We ran GGA-PBEsol on YAlN2 [R-3m, rhombohedral] (remark: without LO-TO splitting) and found that its maximum zone-center phonon frequency (no LO-TO splitting) is 622 cm⁻¹.
We ran r²SCAN on WRh [Pm-3m, cubic] (remark: doubtful: the cell isn't fully relaxed) and found that its volume is 15.2 Å³/atom.
When YCd [Pm-3m] is calculated with LDA, the density of electronic states g(E) within roughly 0.2 eV on either side of the Fermi level is 1.213 states/eV per atom and the ⟨vF⟩ is 2.788 10⁵ m/s.
When HfW3C2 [P63/mmc] (+2% biaxial strain in the (0001) plane, other dimensions held) is calculated with WC, the density of electronic states g(E) within roughly 0.4 eV on either side of the Fermi level is 0.778 states/eV per atom, the energy relative to the unstrained structure is 18.39 meV per atom and the direction-averaged in-plane stress σip (positive for tension) is 10.82 GPa.
When Ge4C [Imma] (on the lattice of Si4C) is calculated with GFN1-xTB (tight binding), the density of electronic states g(E) within roughly 0.2 eV on either side of the Fermi level is 0.281 states/eV per atom.
We ran PET-MAD-S 1.6 (machine-learned potential) on AuCu3-type ThSn3 (ε_biax = -1% in the (001) plane) and found that its energy relative to the unstrained structure is 0.743 meV per atom and its direction-averaged in-plane stress σip (positive for tension) is -0.537 GPa.
When Ti3GeO8 [Cmmm] (-2.4% biaxial strain in the (010) plane) is calculated with GGA-PBE, the distance from germanium to the furthest atom in its first coordination sphere is 1.907 Å and the strain perpendicular to the (010) plane is 0.838 %.
We ran GGA-PBE on rutile-type BeF2 [P42/mnm] and found that its theoretical density is 3.262 g/cc, its average nearest-neighbor distance is 1.702 Å, its unit-cell parameter a is 4.342 Å, its cell parameter along the c axis is 2.539 Å and its minimum distance from Be to any other atom is 1.702 Å. Experiment gives BeF2 (amorphous, glass) a density of 1.982 g/cm³.
We ran MACE-MPA-0 (machine-learned potential) on Au5Cu3Sn8 [C2/m, monoclinic] and found that its bulk modulus B0 is 73 GPa.
When HfRhGe [P-62m, hexagonal] (at p = 4 GPa) is calculated with GGA-PBEsol, the density of electronic states g(E) within roughly 0.2 eV on either side of the Fermi level is 0.634 states/eV per atom.
We ran GGA-PBEsol on Sn2GeSiO8 [Cmmm] and found that its εs is 13.3.
When Pb2ZrSiO6 [P4mm, tetragonal] is calculated with GGA-PBEsol, the E_form is -2.24 eV per atom.
We ran HSEsol on ordered WSe1.5Te0.5 [C2/m, monoclinic] and found that its calculated VBM–CBM gap is 1.27 eV.
We ran PET-MAD-S 1.6 (machine-learned potential) on Li2YTe2F [Cmmm, orthorhombic] and found that its bulk modulus B0 is 43 GPa.
When Mo2SeS3 [P3m1] (+0.8% biaxial strain in the (0001) plane) is calculated with LDA, the calculated lowest direct bandgap is 1.242 eV.
When MgCu2-type CaAl2 (ε_biax = +2% in the (001) plane) is calculated with LDA, the density of electronic states g(E) within roughly 0.2 eV on either side of the Fermi level is 0.470 states/eV per atom, the energy relative to the unstrained structure is 7.147 meV per atom and the direction-averaged in-plane stress σip (positive for tension) is 2.685 GPa.
When CaTi2S4 [P2/m, monoclinic] is calculated with GFN1-xTB (tight binding) (remark: doubtful: it relaxed to a cell whose proportions differ from the given one's by over 8%), the density of electronic states g(E) within roughly 0.2 eV on either side of the Fermi level is 2.155 states/eV per atom.
We ran vdW-DF-cx on MoTiTe4 [P4/mmm, tetragonal] (+1.5% (001) biaxial strain, out-of-plane dimension fixed) and found that its total magnetic moment per atom is 0.40 μB per atom.
We ran MACE-MPA-0 (machine-learned potential) on NiCu7 [Cmmm, orthorhombic] (remark: without LO-TO splitting) and found that its maximum zone-center phonon frequency (no LO-TO splitting) is 245 cm⁻¹.
When cubic perovskite LiNbO3 is calculated with r²SCAN (remark: doubtful), the direction-averaged hole mass mh (harmonic mean) is 1.600 m₀.
When AlB7P8 [P-6m2, hexagonal] (at p = 2 GPa) is calculated with GFN1-xTB (tight binding) (remark: doubtful: so small a gap may close between the k-points), the calculated VBM–CBM gap is 0.04 eV.
We ran PBE+D3(BJ) on ordered SnS1.4Se0.6 [P3m1, trigonal] and found that its volume is 23.4 Å³/atom.
We ran GGA-PBEsol on Cd6S3Se2Te [Cm, monoclinic] and found that its unit-cell parameter a is 15.74 Å, its b-axis lattice constant is 4.268 Å, its cell parameter along the c axis is 10.14 Å, its theoretical density is 5.340 g/cc, its average nearest-neighbor distance is 2.569 Å and its lattice parameter β (conventional cell) is 105.4 degrees.
We ran LDA (VWN) on Zr3Ge3N8 [R-3m, rhombohedral] and found that its direction-averaged hole mass mh (harmonic mean) is 0.670 m₀.